First-principles data

double perovskite Ba2ScNbO6 (Fm-3m) by DFT (r2SCAN) → net magnetic moment μ 0.00 μ_B/atom
NSc2Zn (P63/mmc) by DFT (r2SCAN) → heat of formation -1.13 eV/atom
BaBrNSr (R3m) by DFT (r2SCAN) → modulus of rigidity (G) 23 GPa, Young modulus 60 GPa
B6Ba2CaO12 (R-3), (0001) facet by r2SCAN+rVV10 → γ_surf 0.62 J/m²
Ir4Si5 (P21/m) by DFT (r2SCAN) → volume per atom 14.5 Å³/atom
tetragonal RhTi, (101) facet by DFT (r2SCAN) → γ_surf 1.76 J/m²
Ba2NdO6Ru (C2/m) by r2SCAN+rVV10 → ρ_calc 6.71 g/cm3, energy relative to the most stable decomposition products -45 meV per atom
C2H6SeSCl2 (Cm) by hybrid DFT (HSE06) → calculated E_g (direct) 2.96 eV
B1 scandium phosphide by DFT (r2SCAN) → modulus of rigidity (G) 70 GPa, Young modulus 171 GPa
zincblende indium nitride by r2SCAN+rVV10 → heat of formation -0.14 eV/atom [measured: InN (wurtzite, P63mc): formation enthalpy = -21 kJ/mol (298 K)]
B2BeC2 (Pmmn) by rev-vdW-DF2 → ρ_calc 2.34 g/cm3, energy relative to the most stable decomposition products 13 meV per atom
Be2CaP2 (P-3m1) by DFT (r2SCAN) → bulk modulus B 85 GPa
Ca3Al2Ge3O12 (Ia-3d) by DFT (r2SCAN) → net magnetic moment μ 0.00 μ_B/atom
Mg2Co5B4 (Pbam) by DFT (r2SCAN) → ρ_calc 6.22 g/cm3, energy relative to the most stable decomposition products 31 meV per atom, cohesive energy 4.90 eV/atom, density of states at the Fermi level 0.26 per eV per atom
CuZn2AlS4 (I-42m) by AFQMC on cohesion (against r2SCAN) → change in cohesive energy on going from DFT to auxiliary-field QMC 0.02 eV/atom
lithium scandium tetrafluoride (LiScF4) (Pbcn) by DFT (r2SCAN) → heat of formation -3.90 eV/atom
Au3Bi2Na3 (R-3m) by hybrid DFT (HSE06) → calculated band-gap energy 0.00 eV
Ba2Cu2O5 (Pna21), (211) facet by r2SCAN+U+rVV10 (remark: may be polar) → γ_surf 0.88 J/m²
ZrTiC (R3m) by DFT (r2SCAN) → heat of formation -0.69 eV/atom
indium fluoride (InF3) (R-3c) by AFQMC on cohesion (with the RPA's size correction) → AFQMC atomization energy per atom 4.033 eV/atom, correlation share of E_coh 30 % [measured: cohesive energy = 4.31 eV per atom (heats of formation)]
1T-chromium disulfide by r2SCAN+rVV10 → heat of formation -0.76 eV/atom
YCu3Cr4O12 (Im-3) by r2SCAN+U (remark: not an altermagnet) → degree of spin polarisation of a current flowing in the best direction 0.00 %, maximum altermagnetic spin splitting 0.00 eV, average altermagnetic spin splitting 0.000 eV
stannite CuZn2InS4 (I-42m) by hybrid DFT (HSE06) → calculated E_g (direct) 2.05 eV
Cd2S3Zn (Imm2) by DFT (r2SCAN) → net magnetic moment μ 0.00 μ_B/atom